monoclinic Al4PAsSb2 (space group No. 8) / GGA-PBEsol / K_0: 63 GPa
monoclinic Mo4S5TeSe2 (space group No. 6) / GFN1-xTB (tight binding) (remark: doubtful: it relaxed to a cell whose proportions differ from the given one's by over 8%) / K_0: 54 GPa
Y2Ga2AlInN6 (space group P1) / PET-MAD-S 1.6+D3(BJ) (machine-learned potential) / K_0: 159 GPa
trigonal potassium oxide (K2O) (space group No. 147) / GGA-PBE / K_0: 22 GPa
orthorhombic CdZn4STe4 (space group No. 44) / Stillinger-Weber (force field) / K_0: 58 GPa
monoclinic InGaAl2SiO8 (space group No. 8) / SevenNet-0 (machine-learned potential) / K_0: 155 GPa
Ti2FeNi3O8 (space group C2/m) / CHGNet 0.3.0 (machine-learned potential) / K_0: 140 GPa
tetragonal Au-Pd-In-Bi compound Au8Pd4In3Bi (space group No. 139) / PET-MAD-S 1.6 (machine-learned potential) / K_0: 115 GPa
orthorhombic Co-Ni-Cu compound CoNi2Cu3 (space group No. 47) / EAM (force field) / K_0: 136 GPa
ReMoWO9 (space group P3m1) / MACE-MPA-0 (machine-learned potential) / K_0: 162 GPa
cubic Ag4BrCl3 (space group No. 221) / GFN1-xTB (tight binding) / K_0: 58 GPa
monoclinic SnGeSi2O8 (space group No. 5) / GGA-PBEsol / K_0: 14 GPa
SnGe3F8 (space group C2) / SevenNet-0 (machine-learned potential) / K_0: 10 GPa
monoclinic SnSiGeC3 (space group No. 8) / SevenNet-0 (machine-learned potential) / K_0: 170 GPa
zinc blende HgS / PET-OMat-S+D3(BJ) (machine-learned potential) / K_0: 56 GPa; vs lab value: HgS (α (cinnabar), P3121): bulk modulus 19.4 GPa (298 K)
monoclinic indium aluminum gallium arsenide (In3AlGaAs5) (space group No. 8) / GGA-PBEsol / K_0: 61 GPa